Simulation summary

At the HSE06 on r2SCAN geometries level, Ta-doped InGaZnO4 (R3m, 25% of Zn sites substituted, 3.1×10²¹ cm⁻³) (crystal with Ga and Zn in separate layers, periodic array of neutral dopants, at the undoped r2SCAN lattice, site symmetry m, no spin-orbit coupling) (remark: not checked against measurements; another form is close in energy, and other methods may prefer it; the valence band edge is ill-defined) shows a mean energy of the lowest majority-spin Ta d level in the conduction band (above the valence band edge) of 3.57 eV, a bottom of the lowest majority-spin Ta d level in the conduction band (above the valence band edge) of 3.47 eV, a top of the lowest majority-spin Ta d level in the conduction band (above the valence band edge) of 3.66 eV, a degree of filling of the lowest majority-spin tantalum d impurity level in the conduction band of 100 % and a share on Ta of the lowest majority-spin Ta d level in the conduction band of 75 %.